DFT results

orthorhombic CGe3PbSi3 (space group #25) by DFT-PBEsol => lowest q = 0 optical phonon frequency ν_opt (minus sign if imaginary) 77.34 cm^-1
BaSrSeTe (space group R3m) by SCAN+rVV10 => atomic volume 37 Å3/atom
tetragonal MgSe4Tl2 (space group #111) by DFT-r2SCAN (remark: doubtful: two programs disagree under PBEsol) => c-axis κ_lat at 300 K 2.329 W/(m K)
cubic CoMnSnTi (space group #216), -1.5% biaxial strain in the (001) plane by DFT-r2SCAN => volumetric mass density 8.689 g/cm^3, average nearest-neighbor distance ⟨d_NN⟩ 2.592 angstrom, minimum first-shell coordination distance d_min of Mn 2.592 angstrom, maximum first-shell bond length around manganese 2.592 angstrom, ε_⊥ (normal to the (001) plane) 1.125 %
tetragonal thorium nitride bromide (ThNBr) (space group #129), -0.5% biaxial strain in the (001) plane by r²SCAN+D3(BJ) => atomic volume 21 Å3/atom
monoclinic CN3Nb3Ru (space group #6) by r²SCAN+SOC (remark: doubtful: it includes the strain energy of another functional's geometry) => formation energy per atom -0.7 eV/atom
LuLiSSe (space group R-3m) by DFT-PBEsol => c13 43.93 GPa, c33 82.94 GPa, c44 34.45 GPa, Voigt-Reuss-Hill Poisson ratio ν_VRH 0.351, isotropic aggregate V_P 3.747 km/s, shear sound speed (polycrystalline) 1.796 km/s
In4PN2Sb (space group Pm) by DFT-HSE06 => lowest q = 0 optical phonon frequency ν_opt (minus sign if imaginary) 48.16 cm^-1
tetragonal Ba2F2MgTe2 (space group #115) by HLE17 => effective mass of electrons 0.40 m_0
NbWS4 (space group P2/m) by HISS+SOC => density of states within about 0.4 eV of the Fermi energy 0.379 states/eV per atom
monoclinic I3MgTl (space group #11) by r²SCAN+rVV10 => effective mass of electrons 0.43 m_0
orthorhombic PTaTi (space group #59) by DFT-PBEsol => density of states within about 0.2 eV of the Fermi energy 0.543 states/eV per atom, modulus of rigidity (Hill average) 84.71 GPa, modulus of elasticity (Hill average) 220.5 GPa, intraband plasma frequency ω_p (isotropic average) 3.458 eV, direction-averaged resistivity scaling figure of merit (ρ_0λ) 16.14 10⁻¹⁶ Ω m², Voigt-Reuss-Hill Poisson ratio ν_VRH 0.302